DFT results

At the DFT (r2SCAN) level, the (112) surface plane of Au1 Ca2 Pd3 Si4 (P4̄m2) shows a surface formation energy of 1.08 J/m^2.
At the the RPA on formation and cohesion (on r2SCAN's orbitals) level, In1 Se3 Y1 (R3m) shows an energy of formation from the elements within the RPA of -1.39 eV per atom and a RPA cohesive energy of 4.16 eV per atom.
At the DFT (r2SCAN) level, the (100) surface of Mo5Mn6Si8 (Pnma) (remark: on (100), next to Mo and Si) shows a r2SCAN energy of H₂ fragments coadsorbed on neighboring sites of -0.82 eV.
According to DFT (LDA), the (0001) surface plane of TaTe₂ (tantalum ditelluride) (P6₃/mmc) has an E_vac − EF of 5.22 eV.
According to r2SCANh, Ba24 O40 Rh1 Sn7 (I4̄) has a ΔEf of -2.50 eV per atom.
According to DFT (r2SCAN), the (102̄) surface plane of MgP₄ (magnesium tetraphosphide) (P2₁/c) has a surface formation energy of 0.90 J/m^2.
At the DFT (r2SCAN) level, the (100) surface of Cu9Al27As18Se17S (Pmm2) shows a surface formation energy of 0.74 J/m^2.
According to DFT (r2SCAN), Si2 Ti3 (P4/mbm) has a bulk modulus B of 153 GPa.
According to r2SCAN+U, Hf1 O6 V2 (Pbcn) has a calculated direct gap Eg^dir of 0.87 eV.
According to DFT (r2SCAN), the (101̄3) surface plane of C2 Hf3 N1 (P3̄m1) has a surface formation energy of 2.17 J/m^2.
According to DFT (r2SCAN), Ag2 Cd1 S3 Se1 Sn1 (Pc) has a ΔEf of -0.44 eV per atom.
At the r2SCAN+rVV10 level, Ca1 F6 Sn1 (Fm3̄m) shows a volume per atom of 18.5 A^3/atom.
At the r2SCAN+rVV10 level, ordered YTe₀.₈Se₀.₂ (I4/m) shows a volume per atom of 27.9 A^3/atom.
According to r2SCAN+rVV10, Cu2 Mg1 S1 Se3 Si1 (Pmn2₁) has a mean specific surface energy of the Wulff polyhedron of 0.50 J/m^2, a percentage area of the main crystallographic form in the equilibrium habit of 38 %, a Wulff shape flatness of 1.491 and a formation energy ΔEf for a 5 nm crystallite of -0.592 eV per atom.
At the DFT (r2SCAN) level, the neutral nickel vacancy in Co1 Fe1 Ni3 (P4/mmm) shows a vacancy-induced change in total magnetic moment of -0.22 μ_B.
According to r2SCAN+rVV10, I1 Si1 Y1 (P3̄m1) has a ΔEf of -1.17 eV per atom.